## Pd in place of one Si atom 1.9 Å below the Si-terminated NbSi2(10-12) surface
r2SCAN+rVV10 on rescaled rev-vdW-DF2 geometries results
remark: the same calculation in rev-vdW-DF2 missed its lab check on pure metals
ΔE_sub (Pd from Pd(s), Si to Si(s)): 1.29 eV
segregation energy E_seg with respect to the same type of site at a depth of 4.1 Å (negative if this site is favoured): -0.27 eV

## periodic (111) heterostructure of alternating BaTiO3 and BaSnO3 perovskite layers, layering 3/1 (cation planes), stress-free, SG C2, pseudocubic frame with a ≤ b ≤ c, single-domain, 0 K, clamped lattice
r2SCAN+rVV10 with PBEsol's Born charges and ε∞ results
remark: this method missed its lab check; a very soft mode makes the permittivity uncertain normal to the layers; functionals disagree on whether it's polar; the cell is polar, so this may be a frozen ferroelectric's response
lowest eigenvalue of ε(0): 56.0
principal static dielectric constant ε_2 (ε_1 ≤ ε_2 ≤ ε_3): 57.9
largest principal static dielectric constant: 730

## Zn-Zr co-doped wurtzite AlN with 16.7% Zn and 16.7% Zr on the cation sites, +1% biaxially strained (0001) film, disorder represented by a single Al32Zn8Zr8N48 SQS, concerted polarization flip through the flat-layered hexagonal structure
r2SCAN+rVV10 results
remark: not checked against measurements
energy barrier to polarisation reversal, ΔE_b: 254.5 meV per formula unit
energy difference between the reversed and initial states at fixed dopant positions: -7.8 meV per formula unit
spontaneous polarization P_s (half the switched charge along c): 113.3 μC/cm2

## nucleophilic cleavage by F⁻ of the Si–N bond in the Si(OH)3-NHSiH3 cluster model of Si3N4 in aqueous media, with 6 extra explicit water molecules and 1 M etchant, via an associative route
ωB97M-V/SMD//B3LYP-D4 results
remark: this method missed its lab check
electronic energy of the adduct (third intermediate) referenced to the infinitely separated reactants: -39.5 kJ/mol
ΔE_el(separated reactants → TS4, Si–N scission): -37.7 kJ/mol
electronic energy of the product complex relative to the isolated reactants: -70.3 kJ/mol

## 4H-SiC, magnesium–beryllium complex (MgSi–BeSi), 4H host, -1 charge state, spin-1/2 center on two hexagonal Si sites, symmetry close to C1
HSE06 results
remark: may be spin-contaminated
summed spin population Σρ(Be): -0.02 electrons
summed spin population Σρ(C): 0.93 electrons
summed spin population Σρ(Mg): 0.08 electrons
summed spin population Σρ(Si): 0.02 electrons

## non-crystalline Al2O3 with F, in reconstructed form, one impact of a neutral 35 eV Ar atom, perpendicular impact 0.1 Å from the topmost atom (F), trajectory 0.07 Å from F at +1.3 Å relative to the top and 0.98 Å from Al at the top, substrate T = 0 K
r2SCAN molecular dynamics results
remark: one trajectory, not a mean; a learned potential made the glass
highest recoil energy among the slab's fluorine atoms: 22.69 eV

## Ge(100)-(2×1), with one H on each dimer atom, etch step I(g) → I (on its neighbour Ge), with the surface's Ge-Ge (the named bond) parted, and Ge-H formed (the first reaction of I• near the Ge-Ge dimer bond of (*Ge)2(*GeH)GeI), 1.28 nm² cell
r2SCAN+rVV10 results
remark: without the halogen atom's spin-orbit coupling
ΔZPE of the transition state relative to the separated reactants: -0.01 eV

## bare (-111)-oriented monoclinic HfO2 surface, one impact of a neutral 25 eV Kr atom, perpendicular incidence, aimed 0.1 Å off the highest Hf atom, path 1.69 Å from O (at the top) and 0.10 Å from Hf (0.9 Å below the top), substrate at 0 K, depths from the host's highest atom, positive downward, negative above
r2SCAN molecular dynamics results
remark: one trajectory, not a mean
projectile nearest-neighbour distance after 58.7 fs: 2.36 Å
projectile nearest-neighbour distance after 76.7 fs: 3.00 Å
projectile nearest-neighbour distance after 94.4 fs: 3.34 Å
projectile nearest-neighbour distance after 112.7 fs: 3.79 Å

## nitrogen substituting for oxygen near the interface of amorphous Al2O3 on amorphous InGa3Zn2O8, at a depth of 6.3 Å in amorphous InGa3Zn2O8 from interface 1, with 1 Ga, 2 In and 1 Zn nearest neighbors
HSE06 results
remark: one site in one model; this method missed its lab check
isotropic part of the 14N hyperfine tensor at the atom with the largest spin, charge state +4: 42.7 MHz

## non-crystalline SiO2 with free OH at an areal density of 1.4 nm⁻², etch step (*O)SiF3 + HF(g) → *OH + SiF4(g) (HF breaking the last Si-O back bond, with a neighbouring group of the surface as the proton's relay; once the site has reacted with 2 HF), Si center with bond distances of 1.56, 1.57 and 1.58 Å to F and 1.59 Å to O before reaction, 1.59 Å bond cleaved, 1.45 nm² simulation cell
r2SCAN+rVV10 results
remark: one patch of a glass that a learned potential made; one site of one small amorphous model; the saddle covers only a later part of the step; the surface is metastable, as it has a lower form
Si-F distance at the transition state (a bond that the reaction forms): 1.59 Å
transition-state O-H distance, shorter of the two bonds made: 0.97 Å
O-H distance at the TS (longer of the two bonds formed): 1.36 Å
scissile F–H bond length in the transition structure: 4.51 Å
scissile O–H bond length in the transition structure: 1.18 Å
scissile Si–O bond length in the transition structure: 1.87 Å

## transition state in the aqueous cleavage of the Si-C bond of Si(OH)3-CH3 (a cluster model of a low-k organosilicate) by water, 1 further explicit water, in pure water, direct path with no adduct; at this point: Si-O forms, Si-C breaks and H transfer
B3LYP-D4/C-PCM results
distance between the central Si and the leaving C: 2.227 Å
imaginary frequency magnitude: 1496 cm-1
interatomic distance r(Si-O) for the developing bond: 1.760 Å
entering group–reaction centre–leaving group angle: 78 °

## aqueous half-reaction [Ru(NH3)6(H2O)]⁴⁺ + e⁻ ⇌ [Ru(NH3)6]³⁺ + H2O
ωB97M-V/SMD//B3LYP-D4 with no outer waters and a literature proton hydration energy results
remark: this method missed its lab check; the method's mean absolute error on like measurements is 0.49 V
E°_red (vs. SHE): 2.77 V

## cubic BAs, interstitial chlorine (Cl_i), at the lowest point of the migration energy curve
r2SCAN results
remark: not checked against measurements
charge-state -1 relaxation volume, Fermi level pinned to the valence band edge: 24.0 Å³
trace of the relaxation volume tensor for q = -1, E_F at the CBM: 25.2 Å³

## Ir(hfac)(CO)2 adsorbed on Ir(211) precovered with 2.2 B per nm², 1.82 nm² cell, hfac: hexafluoroacetylacetonate
rev-vdW-DF2 results
sum of net atomic Bader charges over the adsorbate: -0.51 e
adsorption-induced work function shift Δφ: 0.09 eV
highest harmonic wavenumber of the adsorbate: 3146 cm-1

## RuO4 adsorbed on Ru(0001) precovered with 5.9 CH3 per nm², 1.02 nm² cell
rev-vdW-DF2 results
remark: an adsorbed state may be short-lived; it may split as it lands
sum of net atomic Bader charges over the adsorbate: -2.25 e
adsorption-induced work function shift Δφ: 0.99 eV
highest harmonic wavenumber of the adsorbate: 621 cm-1

## gas-phase protolysis Hf(N(CH3)2)3Cp + CH3OH → Hf(N(CH3)2)2(CH3O)Cp + HN(CH3)2
ωB97M-V//ωB97X-D3(BJ) results
remark: this method missed its lab check on transition metals' reaction enthalpies
ΔH_r(T = 298 K): -71.3 kJ/mol
reaction Gibbs energy Δ_rG at 100 °C and 1 bar: -76.7 kJ/mol
reaction Gibbs energy Δ_rG at 200 °C and 1 bar: -77.6 kJ/mol
reaction Gibbs energy Δ_rG at 300 °C and 1 bar: -78.3 kJ/mol
reaction Gibbs energy Δ_rG at 400 °C and 1 bar: -78.8 kJ/mol

## perovskite CaTiO3 with 1 Nd for Ca and 1 Al for Ti in 8 formula units, one quasi-random cell, stress-free, space group P1, pseudocubic axes a ≤ b ≤ c, single domain at 0 K and fixed strain
r2SCAN+rVV10 with PBEsol's Born charges and ε∞ results
remark: this method missed its lab check; the perovskite cell's tilts and polarity may come from its cation order; the cell is polar, so this may be a frozen ferroelectric's response; r2SCAN+rVV10 overestimates undoped CaTiO3's permittivity
lowest eigenvalue of ε(0): 113
principal static dielectric constant ε_2 (ε_1 ≤ ε_2 ≤ ε_3): 154
largest principal static dielectric constant: 196

## SiHI2 adsorbed on the Si-terminated Mo3Si(110) surface pre-covered by 4.4 Cl nm⁻², supercell area of 1.35 nm²
RPBE//rev-vdW-DF2 results
remark: the same calculation in rev-vdW-DF2 missed its lab check on clean surfaces; the layer rearranges into a higher form than its reference, and a lower one may exist
formation energy E_f with respect to gaseous HI, SiH4 and H2: -2.00 eV

## monoclinic ZrO2, yttrium–nitrogen complex (YZr–NO), charge +1, spin 1/2, on the O site with 3 Zr at a mean 2.09 Å, about C1 symmetry, nucleus: Y with 6 O at 2.17 to 2.32 Å and 1 N at 3.02 Å, part of the defect, 3.02 Å from the atom with the most spin
HSE06 results
remark: the isotropic part lacks core polarization
⁸⁹Y HFC principal value (smallest in magnitude): -0.08 MHz
⁸⁹Y HFC principal value (middle in magnitude): 0.17 MHz
largest-magnitude principal component of A(⁸⁹Y): 0.18 MHz

## hydroxylated wurtzite ZnO(0001) (5.6 bridging OH nm⁻²), reaction O-GaCl2* + H2O → O-GaCl(OH)* + HCl (co-reactant's ligand exchange; following O-H* + GaCl3 → O-GaCl2* + HCl; the grafted Ga is bonded to one O and one OH of the surface), 1.08 nm² supercell
r2SCAN+rVV10 results
remark: this method missed its lab check on barriers; the barrier may be largely the molecule's release from another site; the polar slab has an unscreened field; the products lie above the transition state; the reference surface relaxed to a lower form; the saddle covers only part of the step
activation barrier relative to the adsorbed state: 1.40 eV
transition-state energy relative to the separated reactants: 0.20 eV

## Pca2₁ HfO2 with 6.25% Mg on cation sites, compensated by vacancies on 3.12% of O sites, (111) thin film, in-plane biaxial strain +2%, one Hf30Mg2O62 quasirandom supercell, homogeneous ferroelectric switching along the Pbcm path in which O²⁻ penetrates the cation planes
LDA results
remark: not checked against measurements
energy barrier to polarisation reversal, ΔE_b: 181.7 meV per formula unit
energy difference between the reversed and initial states at fixed dopant positions: 25.2 meV per formula unit
spontaneous polarization P_s (half the switched charge along c): 71.8 μC/cm2

## monoclinic HfO2(010) sandwiched between W(110) electrodes with 5.6 additional O atoms/nm², Hf atom (bonded to 8 O at 2.01 to 2.36 Å; bonded to the added O; 3.1 Å into the monoclinic HfO2(010) from the electrode's outer plane) at interstitial O (1.3 Å outside the electrode's outer plane) in a stack
LAK ΔSCF on r2SCAN geometries results
remark: atoms' shifts narrowly missed their lab check; one small model of the interface; a final state screened by an electron from the metal, up to 1 eV under the poorly screened one; the frozen core made Hf's shifts 21% too large in test molecules
Hf 4f core-level shift (CLS) referenced to the same atom in the defect-free cell: 0.56 eV

## the aqueous oxidation of the In-Sb bond of In(OH)2(H2O)-SbH2 (a cluster model of InSb) by Br2, 3 further explicit waters, etchant at 1 mol/L, an alternative to the lowest path found, one-step oxidation
ωB97M-V/SMD//B3LYP-D4 results
remark: this method missed its lab check; the metal has fewer neighbors than in many solids, so may react far more easily than its film; the metal may hold too few waters; ωB97M-V's barriers on metals are below measured ones
free energy of activation ΔG_act (25 °C, max. rise from reactants or any prior minimum): 28.3 kJ/mol

## anatase TiO2 [I41/amd], Mn on Ti's site, net spin 4 μB at charge -1 and 5 μB at charge -2
DD-r2SCAN results
remark: a lower electronic state was found; from an extrapolated curve; such barriers missed their lab check, and real ones can be far lower
electron capture barrier E_b (classical, CCD, initial charge state q = -1): 0.07 eV
ΔE_b for e⁻ capture (Marcus), initial charge state -1: 0.08 eV

## Rh [Fm-3m, #225], Ar randomly substituted for Rh, 2.9 for every 100 atomic sites of the perfect crystal
PBEsol results
RMS atomic displacement from lattice sites: 0.06 Å
largest eigenvalue of the strain tensor relative to the volume-matched perfect crystal, in any cell, accurate to within 2 points: 0.1 %

## the aqueous cleavage of the Ta-O bond of TaO(OH)2-OTaO(OH)2 (a cluster model of Ta2O5) by HF2⁻, 1 further explicit water, etchant at 1 mol/L, a path on which the metal first binds the new group
PBE0-D3(BJ)/SMD//B3LYP-D4 results
remark: this method missed its lab check; the change with temperature is unreliable; the metal has fewer neighbors than in many solids, so may react far more easily than its film; the metal may hold too few waters; with so few waters the barrier may be far off; ωB97M-V's barriers on metals are below measured ones; forms with a further bridge, which can be much lower, were left out
log10 of the reaction rate per bond in 1/s from the Eyring equation at 80 °C with 1 M etchant: 4.9

## isolated slab with 6 metal-atom layers built from bulk ferroelectric Pca21 Hf0.5Zr0.5O2 in the (100) orientation, P along c, Hf and Zr in alternate planes, 1×2 periodicity, bare slab, doping 1 Ca_Hf and 1 V_O per 51 Å², dopant sites in the second cation plane from the face with the lower vacuum level before doping
LDA on r2SCAN+rVV10 geometries results
remark: the same calculation in r2SCAN+rVV10 missed its lab check; includes a move of the O vacancy to the surface; the doped film is only metastable with the dopants in the middle; includes a rearrangement of a face with the dopants in the middle
segregation energy of calcium relative to the middle of the film, negative if favourable: -0.776 eV per Ca

## 1:5 reaction of gaseous WO2Cl2 and SiH4 yielding one formula unit of solid WSi2 plus SiCl2(g), 2 SiO(g) and 10 H2(g)
CCSD(T) with measured sublimation enthalpies and rev-vdW-DF2's formation energy of the solid results
reaction enthalpy at 298 K: 1.37 eV

## gas-phase conversion of TaBr4I to TaBr3I2 via protonolysis by HI with release of HBr
transition-state theory with Eckart tunneling on PBE0-D3(BJ)//ωB97X-D3(BJ) results
remark: the same calculation in ωB97M-V missed its lab check on rates
common logarithm of the high-pressure limiting rate coefficient in cm³ molecule⁻¹ s⁻¹ at 100 °C: -15.6
common logarithm of the high-pressure limiting rate coefficient in cm³ molecule⁻¹ s⁻¹ at 200 °C: -15.2
common logarithm of the high-pressure limiting rate coefficient in cm³ molecule⁻¹ s⁻¹ at 300 °C: -15.0
common logarithm of the high-pressure limiting rate coefficient in cm³ molecule⁻¹ s⁻¹ at 400 °C: -14.8

## amorphous Si2N2O surface with NH2, OH and NH densities of 1.7, 3.4 and 3.4 nm⁻², respectively, C atom (in CF2; bonded to 2 F, and to N and Si of the surface) of reacted CF2 (inserted into a surface Si-N bond), θ = 0.85 nm⁻²
HSE06 ΔSCF on r2SCAN+rVV10 geometries results
remark: not checked against measurements; one small patch, and a learned potential made the glass; the surface is metastable, as it has a lower form; other products may be lower
C 1s core-level shift with respect to C bound to 2 F atoms in gaseous CF2: -4.34 eV

## gas-phase dissociative ionization e⁻ + GaBr3(OMe2) → GaBr2(OMe2) + Br⁺ + 2 e⁻
CCSD(T)//ωB97X-D3(BJ) results
remark: not checked against measurements
thermodynamic energy threshold E_thr at 0 K: 15.49 eV

## an extra Ar atom in amorphous WN, in one cell, at the most stable site, with nearby atoms W 2.54, N 2.64, N 2.68, N 2.69, W 3.02, W 3.19 Å away, without zero-point energy
r2SCAN results
remark: not checked against measurements; a most stable site has a host atom moved to another place, and a lower one may have been missed; a learned potential made the glass
insertion energy at the most favourable site per atom, with respect to Ar gas: 2.89 eV